tungsten phosphide (space group P-6m2) | LDA | D<sub>calc</sub> 12.62 g cm⁻³ | average distance from each atom to its closest neighbor 2.439 Å | cell parameter a 3.204 Å | c 3.181 Å | mean distance between the phosphorus site and the 6 closest atoms 2.439 Å; vs measured: WP (Pnma): density = 12.4 g/cm³
NbO<sub>6</sub>Zr<sub>2</sub> (space group P-3m1) | PBE | D<sub>calc</sub> 6.271 g cm⁻³ | average distance from each atom to its closest neighbor 2.183 Å | cell parameter a 3.593 Å | c 8.796 Å | mean distance between the niobium site and the 8 closest atoms 2.174 Å
CNNbTa (space group R3m) | PBEsol | D<sub>calc</sub> 11.49 g cm⁻³ | average distance from each atom to its closest neighbor 2.180 Å
HfO<sub>6</sub>Pb<sub>2</sub>Sn (space group P4/mmm) | PBEsol | D<sub>calc</sub> 9.792 g cm⁻³ | average distance from each atom to its closest neighbor 2.207 Å | cell parameter a 4.103 Å | c 8.133 Å | mean distance between the hafnium site and the 6 closest atoms 2.049 Å
tetragonal NbRu | PBEsol | D<sub>calc</sub> 10.41 g cm⁻³ | average distance from each atom to its closest neighbor 2.725 Å
InGaPSb (space group R3m) | PBEsol | D<sub>calc</sub> 5.204 g cm⁻³ | average distance from each atom to its closest neighbor 2.476 Å | cell parameter a 4.240 Å | c 20.74 Å | mean radius of the first coordination shell around the gallium site 2.354 Å
ordered AlSe<sub>0.5</sub>S<sub>0.5</sub> (space group P3m1) | PBE+D3(BJ) | D<sub>calc</sub> 2.985 g cm⁻³ | average distance from each atom to its closest neighbor 2.384 Å | cell parameter a 3.638 Å | c 32.02 Å
Pb3TeO6 (space group Cmcm) | rev-vdW-DF2 | D<sub>calc</sub> 6.812 g cm⁻³ | average distance from each atom to its closest neighbor 2.077 Å | cell parameter a 11.02 Å | length of lattice vector b 12.43 Å | c 6.018 Å | mean distance between the tellurium site and the 4 closest atoms 1.855 Å
FeNi<sub>2</sub>O<sub>3</sub> (space group P-3m1) | PBE | D<sub>calc</sub> 6.324 g cm⁻³ | average distance from each atom to its closest neighbor 2.123 Å | cell parameter a 3.009 Å | c 7.408 Å | mean distance between the iron site and the 6 closest atoms 2.134 Å
α-magnesium dichloride (space group R-3m) | PBE+D3(BJ) | D<sub>calc</sub> 2.383 g cm⁻³ | average distance from each atom to its closest neighbor 2.501 Å | cell parameter a 3.617 Å | c 17.57 Å | minimum Mg–neighbor distance d<sub>min</sub> 2.501 Å; vs measured: density = 2.333 g/cm³ (hexagonal, calculated from X-ray cell), a = 3.632, c = 17.795 Å (chloromagnesite, 298 K, X-ray diffraction)
AgAlAu<sub>4</sub> (space group P-6m2) | PBEsol | D<sub>calc</sub> 15.13 g cm⁻³ | average distance from each atom to its closest neighbor 2.684 Å | cell parameter a 4.570 Å | c 5.599 Å | mean distance between the aluminum site and the 11 closest atoms 2.854 Å
ordered In<sub>0.25</sub>Ga<sub>0.75</sub>N (space group P-4m2) | PBEsol | D<sub>calc</sub> 6.407 g cm⁻³ | average distance from each atom to its closest neighbor 1.979 Å | cell parameter a 3.256 Å | c 9.291 Å | mean distance between the nitrogen site and the 4 closest atoms 2.002 Å
hexagonal Ni2In (space group P63/mmc) | r2SCAN | D<sub>calc</sub> 9.412 g cm⁻³ | average distance from each atom to its closest neighbor 2.508 Å | cell parameter a 4.269 Å | c 5.191 Å | mean distance between the indium site and the 11 closest atoms 2.664 Å; vs measured: a = 4.18, c = 5.13 Å (B82)
LiY3Pd2Mg2 (space group R-3m) | PBE | D<sub>calc</sub> 4.653 g cm⁻³ | average distance from each atom to its closest neighbor 2.874 Å | cell parameter a 4.483 Å | c 32.92 Å | mean distance between the magnesium site and the 6 closest atoms 2.756 Å
AgCo<sub>2</sub>Cu<sub>3</sub> (space group Pm) | PBEsol | D<sub>calc</sub> 9.577 g cm⁻³ | average distance from each atom to its closest neighbor 2.507 Å | cell parameter a 4.391 Å | length of lattice vector b 2.579 Å | c 6.376 Å | conventional unit-cell parameter β 91.08 °
Ca<sub>3</sub>In<sub>2</sub>N<sub>4</sub> (space group C2/c) | PBE | D<sub>calc</sub> 4.649 g cm⁻³ | average distance from each atom to its closest neighbor 2.267 Å | cell parameter a 11.02 Å | length of lattice vector b 8.762 Å | c 6.006 Å | conventional unit-cell parameter β 90.32 °
zirconium diselenide (space group P2<sub>1</sub>/c) | PBEsol | D<sub>calc</sub> 6.071 g cm⁻³ | average distance from each atom to its closest neighbor 2.651 Å | cell parameter a 6.291 Å | length of lattice vector b 6.675 Å | c 6.561 Å | conventional unit-cell parameter β 98.26 °; vs measured: ZrSe2 (hexagonal, P-3m1): density = 5.48 g/cm³
nickel germanide (space group P6<sub>3</sub>/mmc) | PBEsol | D<sub>calc</sub> 8.005 g cm⁻³ | average distance from each atom to its closest neighbor 2.407 Å | cell parameter a 3.600 Å | c 4.854 Å | minimum Ni–neighbor distance d<sub>min</sub> 2.407 Å
ordered Zn<sub>0.5</sub>Cd<sub>0.5</sub>Te (space group R3m) | PBE | D<sub>calc</sub> 5.526 g cm⁻³ | average distance from each atom to its closest neighbor 2.719 Å | cell parameter a 4.506 Å | c 22.20 Å | mean distance between the zinc site and the 4 closest atoms 2.712 Å
B1 lithium chloride, ε<sub>biax</sub> = -2% in the (110) plane | PBEsol | D<sub>calc</sub> 2.235 g cm⁻³ | average distance from each atom to its closest neighbor 2.480 Å | minimum distance from Li to its nearest neighbors 2.480 Å | longest center-to-vertex distance in the Li coordination polyhedron 2.521 Å | lattice strain Δd/d<sub>0</sub> of the (110) planes 1.213 %; vs measured: unstrained LiCl (rock-salt, Fm-3m): density = 2.07 g/cm³
SbTe (space group Fm-3m) | PBEsol | D<sub>calc</sub> 6.825 g cm⁻³ | average distance from each atom to its closest neighbor 3.119 Å | cell parameter a 6.237 Å | mean distance between the antimony site and the 6 closest atoms 3.119 Å
SiSeCl2 (space group C2/m) | rev-vdW-DF2 | D<sub>calc</sub> 3.193 g cm⁻³ | average distance from each atom to its closest neighbor 2.223 Å | cell parameter a 14.56 Å | length of lattice vector b 3.139 Å | c 9.070 Å | conventional unit-cell parameter β 116.8 °
AlIn<sub>5</sub>P<sub>6</sub> (space group Cm) | r2SCAN | D<sub>calc</sub> 4.400 g cm⁻³ | average distance from each atom to its closest neighbor 2.489 Å | cell parameter a 17.97 Å | length of lattice vector b 4.120 Å | c 8.244 Å | conventional unit-cell parameter β 103.3 °
ordered Sn<sub>0.25</sub>Ge<sub>0.75</sub>S (space group Pm) | rev-vdW-DF2 | D<sub>calc</sub> 4.415 g cm⁻³ | average distance from each atom to its closest neighbor 2.482 Å | cell parameter a 4.307 Å | length of lattice vector b 3.767 Å | c 10.78 Å | conventional unit-cell parameter β 90.18 °
layered hexagonal AlN (space group P63/mmc), started as P63/mmc | PBE | D<sub>calc</sub> 3.422 g cm⁻³ | average distance from each atom to its closest neighbor 1.912 Å | cell parameter a 3.312 Å | c 4.187 Å | minimum Al–neighbor distance d<sub>min</sub> 1.912 Å; vs measured: AlN (2H, P63mc): density = 3.26 g/cm³
Co<sub>3</sub>GeNb<sub>3</sub>Si<sub>2</sub>Sn (space group Pm) | PBEsol | D<sub>calc</sub> 7.676 g cm⁻³ | average distance from each atom to its closest neighbor 2.372 Å | cell parameter a 6.107 Å | length of lattice vector b 3.566 Å | c 6.986 Å | conventional unit-cell parameter β 91.22 °
GaInAsSb (space group Pmm2) | PBEsol | D<sub>calc</sub> 5.572 g cm⁻³ | average distance from each atom to its closest neighbor 2.582 Å | cell parameter a 4.287 Å | length of lattice vector b 4.327 Å | c 6.125 Å | mean distance between the indium site and the 4 closest atoms 2.711 Å
O<sub>2</sub>SnZn (space group P4/mmm) | PBE | D<sub>calc</sub> 6.507 g cm⁻³ | average distance from each atom to its closest neighbor 2.364 Å | cell parameter a 3.415 Å | c 4.727 Å | mean distance between the tin site and the 6 closest atoms 2.398 Å
ordered Hf<sub>0.5</sub>Ti<sub>0.5</sub>Si<sub>2</sub> (space group C2/m) | LDA | D<sub>calc</sub> 6.383 g cm⁻³ | average distance from each atom to its closest neighbor 2.491 Å | cell parameter a 13.80 Å | length of lattice vector b 3.569 Å | c 7.155 Å | conventional unit-cell parameter β 90.08 °
C<sub>4</sub>Ge<sub>4</sub>Pb<sub>3</sub>Si<sub>5</sub> (space group Pm) | PBEsol | D<sub>calc</sub> 6.555 g cm⁻³ | average distance from each atom to its closest neighbor 2.135 Å | cell parameter a 5.599 Å | length of lattice vector b 3.167 Å | c 15.73 Å | conventional unit-cell parameter β 91.05 °
Au<sub>2</sub>S<sub>4</sub>Sr (space group I4<sub>1</sub>/a) | LDA | D<sub>calc</sub> 6.791 g cm⁻³ | average distance from each atom to its closest neighbor 2.425 Å | cell parameter a 7.077 Å | c 11.91 Å | mean distance between the sulfur site and the 2 closest atoms 2.339 Å
AgGaSeTe (space group P4mm) | r2SCAN | D<sub>calc</sub> 6.723 g cm⁻³ | average distance from each atom to its closest neighbor 2.851 Å | cell parameter a 3.452 Å | c 7.961 Å | mean distance between the silver site and the 13 closest atoms 3.261 Å